Calculated properties

Compound & Symmetry & System & Functional & Remark & Result \\
\hline
Si dangling bond with two Si and one O back bonds near the Si(001)/SiO$_2$ interface & - & 1.2 Å into the Si from interface 1, total charge 0, reaction: Si-H + NH3 → Si-NH2 + H2 & r2SCAN + transition-state theory with a kT/h prefactor & one path at one site in one model; not checked against measurements & log10 of the zero-point-corrected forward rate per second (at 125 °C) 4.8; log10 of the zero-point-corrected forward rate per second (at 400 °C) 8.3; log10 of the zero-point-corrected reverse rate per second (at 125 °C) 1.3; log10 of the zero-point-corrected reverse rate per second (at 400 °C) 6.3 \\
MoP & P-6m2 & free-standing 1.13 nm thick (11-20) film, 7 atomic layers, with 5.6 N atoms/nm² adsorbed in an ordered layer on the top face, 300 K, current along [1-100] & PBEsol on rescaled r2SCAN geometries & not checked against measurements; functionals differ widely on its moments; for the clean film: very sensitive to the Fermi level & ratio to the clean film's ballistic conductance (along the same crystal direction) 1.34 \\
Ir & No. 225 & Os dissolved & RPBE on r2SCAN geometries & the same calculation in r2SCAN missed its lab check on differences between solutes & equilibrium activation energy of diffusion by vacancies, from its most stable site 4.48 eV \\
non-crystalline In-Ga oxide of metal composition In:Ga = 1:5 & - & Ga atom (bonded to 4 O; 2.89 Å from the defect) at interstitial H (charge -1; as a hydroxyl; nearest metals Ga at 2.4 Å, In at 2.6 Å, Ga at 2.7 Å, Ga at 2.9 Å and Ga at 2.9 Å) & LAK on r2SCAN geometries & such values missed their lab check; a learned potential made the glass; metals trap two of the electrons, and in HSE06 such forms are almost never as stable as charge +1 & quadrupole coupling C_Q of ⁷¹Ga 29.9 MHz \\
V_Ga near the interface of Si$_3$N$_4$ on the polar faces of Al$_{0.25}$Ga$_{0.75}$N & - & 3.9 Å into Al$_{0.25}$Ga$_{0.75}$N from interface 2, N-polarity (000$\bar{1}$) face of Al$_{0.25}$Ga$_{0.75}$N touching Si$_3$N$_4$, 4 bonds to N & r²SCAN & one site in one model; the same calculation in HSE06 missed its lab check & transition level above valence band of Al0.25Ga0.75N (+1/0) 0.61 eV \\
wurtzite GaN & No. 186 & $\mathrm{Va_{Ga}}$-$\mathrm{Fe_{Ga}}$ complex, spin magnetic moments of 5 and 6 μB in charge states -1 and -2, respectively & DD-r2SCAN & may be a broken-symmetry spin state; the spin is unsure; such barriers missed their lab check, and real ones can be far lower & Marcus capture barrier (hole capture at charge -2) 1.26 eV \\
Ge(110), with one H on each top Ge atom & - & etch step (*Ge)GeF3 → *GeF + GeF2(g) (GeF2 leaving; once the site has reacted with 2 HF), 1.36 nm² cell & HSE06-D3(BJ)//r2SCAN+rVV10 & r2SCAN+rVV10 missed its lab check on barriers & activation barrier 0.82 eV \\
Mo$_3$Si & No. 223 & Mn diffusing by the vacancy mechanism, Mo-site substitutional–vacancy pair, vacancy also on the Mo site & RPBE on r2SCAN geometries & not checked against measurements; an upper bound; activation energies built on it missed their lab check & migration barrier (in all three dimensions) 2.21 eV; top of the highest hop in which the guest moves (above the lowest guest-vacancy pair) 1.78 eV \\
GaMe3 adsorbed on α-cristobalite SiO2(101) with 4.9 Si-H per nm² & - & coverage 0.61 per nm², intact & rev-vdW-DF2//r2SCAN+rVV10 & not checked against measurements & adsorption energy (negative if bound) -0.38 eV \\
amorphous La2Hf2O7 & - & reaction La-O + NH3 → La-NH2 + H-O of one molecule with one La-O bond, at one 2.41 Å bond picked for a low transition state and for a low product, with the attacked La bonded to 6 O, and the leaving O to 1 Hf and 2 La at angles of 86° and 117° to the bond, in the product & r2SCAN+rVV10 & a learned potential made the glass; other bonds change too & distance from the attacked La to the leaving O 3.01 Å; distance from the attacked La to the molecule's N 2.77 Å; distance from the molecule's N to the transferred H 1.72 Å; distance from the leaving O to the transferred H 0.98 Å \\
wurtzite AlN & No. 186 & $\mathrm{Ta_{Al}}$, charge 0, spin 1, about C3v symmetry, nucleus: Al with 4 N at 1.87 to 1.91 Å, 3.31 Å from the atom with the most spin, mean of 3 alike & HSE06 & - & net spin on the atom (in its Voronoi cell) 0.013 electrons; net s spin on the atom (in its PAW sphere) 0.002 electrons; net p spin on the atom (in its PAW sphere) 0.004 electrons; net d spin on the atom (in its PAW sphere) 0.002 electrons \\
β-Si$_3$N$_4$(10$\bar{1}$0) slab with 2.3 HBr adsorbed per nm² of its initially bare face & - & cell area 1.32 nm² & r2SCAN+rVV10 & a rebuilt layer, which a real surface needn't reach; from a provisional projection & mean H-N ICOHP (added H bonded to 1 N) -8.60 eV; mean H-N bond order ICOBI (added H bonded to 1 N) 0.82 \\
initially unpassivated tungsten (100) surface with fluorine adsorbed to an areal density of 20.0 atoms/nm² & - & reaction 1/2 F2(g) → F(surface), cell area 0.80 nm² & rev-vdW-DF2//r2SCAN+rVV10 & r2SCAN+rVV10 missed its lab check; a rebuilt layer, which a real surface needn't reach; r2SCAN+rVV10's magnetism here may be an artefact & mean reaction energy (from zero up to this coverage) -3.82 eV; mean reaction energy (from 15.0 per nm² up to this coverage) -2.75 eV \\
gaseous Al(EtCp)Me2 & - & name: (ethylcyclopentadienyl)dimethylaluminium & G0W0@ωB97X-D3(BJ)//ωB97X-D3(BJ) & - & binding energy of occupied level 1 (counted from the highest, with levels of like energy grouped) 8.1 eV \\
non-crystalline In-Ga oxide of metal composition In:Ga = 1:2 & - & O atom (neighbours Ga at 1.86 Å (which has 5 O), Ga at 1.89 Å (6 O), Ga at 1.94 Å (5 O)), melt-quench model no. 2, without defects, 1 eV smearing, energy calibration from the experimental ZnO peak position & r2SCAN with a full core hole & such values missed their lab check; a learned potential made the glass & onset of the O K-edge absorption (where the cross-section reaches 0.25 Mb) 532.78 eV; centroid of the O K-edge absorption (over 528 to 548 eV) 538.87 eV; peak energy of the O K-edge absorption (1st of 3 peaks) 534.3 eV; peak energy of the O K-edge absorption (2nd of 3 peaks) 539.4 eV; peak energy of the O K-edge absorption (3rd of 3 peaks) 544.7 eV \\
OH-terminated anatase TiO$_2$(001) (4.7 terminal OH nm⁻²) & - & Si atom (in SiH3; bonded to 3 H, and to O of the surface) of the adsorbed product of the step O-H* + SiH3(NiPr2) → O-SiH3* + HNiPr2, 0.78 nm⁻² coverage & r2SCAN on r2SCAN+rVV10 geometries & the real surface's full reconstruction is left out; the product may have lower forms & Bader charge of Si (ground state) 2.76 e; Bader charge of Si (with the core hole, counting its charge) 2.21 e; adsorbate's gain of Bader electrons with the core hole (which overstates the charge transfer) 0.27 \\
amorphous In-Ga oxide (In:Ga = 2:1) & - & O atom (bonded to 1 In and 2 Ga; 3.50 Å from the defect) at interstitial H (charge +1; as a hydroxyl; nearest metals Ga at 2.4 Å, In at 2.6 Å, Ga at 2.7 Å, In at 2.7 Å and Ga at 2.8 Å) & HSE06 on r2SCAN geometries & such values missed their lab check; a learned potential made the glass & quadrupole coupling C_Q of ¹⁷O 4.01 MHz \\
Y–O bond cleavage in Y(OH)F(H$_2$O)-OY(OH)$_2$(H$_2$O) (a cluster model of Y$_2$O$_3$) by OH⁻ in aqueous solution & - & hydrolytic pathway, 1 M etchant, 3 added explicit waters & LC-ωPBE-D3(BJ)/SMD//B3LYP-D4 & this method missed its lab check; includes the metal's uptake of water; the metal may hold too few waters; forms with a further bridge, which can be much lower, were left out & Gibbs energy of the transition state relative to the separated reactants (Y-O breaks, 25 °C) -41.5 kJ/mol; Gibbs energy of the product complex relative to the separated reactants (25 °C) -47.0 kJ/mol \\
HfO$_2$ & No. 29 & $\mathrm{Lu_{Hf}}$, charge 0, spin 1/2, about C1 symmetry, nucleus: Hf with 7 O at 2.09 to 2.22 Å, 2.12 Å from the atom with the most spin & DD-PBE0 on HSE06 geometries & a lower, rearranged state exists; the defect's images may have set the spin's place; the electron may be partly the host's own & net spin on the atom (in its Voronoi cell) -0.007 electrons \\
non-crystalline Ga-Zn oxide of metal composition Ga:Zn = 1:2 & - & Zn atom (bonded to 4 O; 2.36 Å from the defect) at interstitial H (charge +1; as a hydroxyl; nearest metals Zn at 2.4 Å, Zn at 2.4 Å, Zn at 2.4 Å, Ga at 2.6 Å and Zn at 2.8 Å) & LAK on r2SCAN geometries & such values missed their lab check; a learned potential made the glass; includes a lasting rearrangement of the glass & quadrupole coupling C_Q of ⁶⁷Zn 33.3 MHz \\
a regular Al-O bond near the interface of amorphous Al2O3 on β-Ga2O3(-201) & - & 1.1 Å into the amorphous Al2O3 from interface 2, total charge 0, reaction: Al-O + H2 → Al-H + H-O & RPBE + transition-state theory with a kT/h prefactor & one path at one site in one model; not checked against measurements & log10 of the zero-point-corrected forward rate per second (at 125 °C) -2.1; log10 of the zero-point-corrected forward rate per second (at 400 °C) 4.2 \\
wurtzite-type Ga$_{0.67}$Sc$_{0.33}$N(0001) capacitor with C-terminated TiC(111) electrodes at zero bias & - & film thickness 8 cation layers, ordered zigzag chains of the minor cation, B1-TiC constrained to the film's in-plane lattice, one domain & RPBE on r2SCAN+rVV10 geometries & the same calculation in r2SCAN+rVV10 missed its lab check; the electrode is strained by up to 6.3%; an electrode reconstructed; an interface reacted; includes any change in the interface's bonding & change in the electron barrier on polarization switching (pointing away from the electrode minus toward it) -0.14 eV \\
substoichiometric antipolar Pbca HfO$_2$ missing 3.12% of its oxygen atoms, with the vacancies uncompensated & - & clamping: polar-phase (001) plane at +2% biaxial strain, orientation: lowest in energy for this phase, cell: Hf$_{32}$O$_{62}$ & r2SCAN+rVV10 & not checked against measurements & energy relative to the polar Pca21 film -23.5 meV per formula unit \\
rutile TiO2 with 2 Al for Ti and 1 O vacancy in 8 formula units & - & lowest arrangement found, (110) film strained 50% of the way to the lattice of IrO2, space group Cm & r2SCAN+rVV10 & not checked against measurements; the film keeps a shear from its dopants' order & strain imposed on the film's plane through the basal lattice constant (positive if tensile) -0.66 %; strain imposed on the film's plane through lattice constant c (positive if tensile) 3.51 % \\
hafnon (HfSiO$_4$) & - & $\mathrm{Si_{Hf}}$-$\mathrm{P_{Si}}$ complex, charge-state-specific ground-state geometry & HSE06 & not checked against measurements & lowest principal value of the elastic dipole (positive if it expands the crystal) (charge +1, Fermi level at the valence band top) -24.0 eV; middle principal value of the elastic dipole (positive if it expands the crystal) (charge +1, Fermi level at the valence band top) -17.1 eV; highest principal value of the elastic dipole (positive if it expands the crystal) (charge +1, Fermi level at the valence band top) -2.4 eV \\
adlayer of Me-amd on Al/Cu-terminated θ-CuAl2(101) & - & 1.88 nm² cell, Me-amd: N,N'-dimethylacetamidinate & rev-vdW-DF2 & not checked against measurements & mean formation energy per adsorbate (0.5 per nm², against CH4(g), NH3(g) and H2(g)) 2.84 eV; mean formation energy per adsorbate (1.1 per nm², against CH4(g), NH3(g) and H2(g)) 2.85 eV; mean formation energy per adsorbate (2.1 per nm², against CH4(g), NH3(g) and H2(g)) 2.90 eV; mean formation energy per adsorbate (2.7 per nm², against CH4(g), NH3(g) and H2(g)) 3.03 eV; mean formation energy per adsorbate (3.2 per nm², against CH4(g), NH3(g) and H2(g)) 3.11 eV \\
the reactant complex of the gas-phase ligand exchange InH2(CH3) + BH3 → InH3 + BH2CH3 & - & singlet & PW6B95-D3(BJ)//ωB97X-D3(BJ) & not checked against measurements & enthalpy at 298 K relative to the separated reactants -146.0 kJ/mol \\
gas-phase protolysis Rh(EtCp)(chd) + HI → Rh(chd)I + EtCpH & - & EtCpH: 1-ethylcyclopentadiene, chd: 1,3-cyclohexadiene & ωB97M-V//ωB97X-D3(BJ) & this method missed its lab check on transition metals' reaction enthalpies & reaction enthalpy at 298 K 63.5 kJ/mol; Gibbs energy of reaction at 100 °C and 1 bar 44.1 kJ/mol; Gibbs energy of reaction at 200 °C and 1 bar 39.2 kJ/mol; Gibbs energy of reaction at 300 °C and 1 bar 34.6 kJ/mol; Gibbs energy of reaction at 400 °C and 1 bar 30.1 kJ/mol \\
Ga$_2$O$_3$ in the amorphous phase & - & Ga atom (bonded to 4 O; to 5 O without the defect; 2.29 Å from the defect) at an O vacancy (charge 0; the missing O was bonded to 3 Ga; nearest metals Ga at 1.4 Å, Ga at 1.6 Å, Ga at 2.3 Å, Ga at 3.1 Å and Ga at 3.6 Å) & r²SCAN & not checked against measurements; a learned potential made the glass; with the core hole its sign may differ & initial-state Ga 1s binding-energy shift (relative to its element's mean in the defect-free film) 0.69 eV; initial-state Ga 1s binding-energy shift (relative to the same atom without the defect) 0.61 eV \\
ordered In$_{0.25}$Al$_{0.75}$As & No. 215 & $\mathrm{Ta_{Al}}$, atomically ordered alloy & HSE06 & - & highest stable charge 2 e \\
Si-O bond breaking by H2O in the water-solvated Si(OSiH$_3$)(OH)$_2$-OSiH$_3$ cluster model of SiO$_2$ & - & associative route in pure H₂O, 2 explicit waters in addition to the reactants & DLPNO-CCSD(T)/CBS//B3LYP-D4 plus ωB97M-V/SMD solvation & this method missed its lab check & Gibbs energy barrier at 25 °C (largest rise from the reactants or any minimum reached first) 102.6 kJ/mol; log10 of the Eyring rate per bond in s⁻¹ (25 °C, in pure water) -5.2 \\
Mo & No. 229 & cleavage fracture on a (100) plane decorated with Ta_Mo substitutional defects, Ta coverage 2.52 atoms nm⁻² or 1 per 4 primitive 1×1 cells, no net cell charge, cleavage through a 1.58 Å interlayer gap & r²SCAN & may be of another magnetic state; r2SCAN probably overstates the clean faces' magnetism & rigid separation energy (at a rigid opening of 2.2 Å) 6.447 J/m²; rigid separation energy (rigidly separated, far apart) 7.634 J/m² \\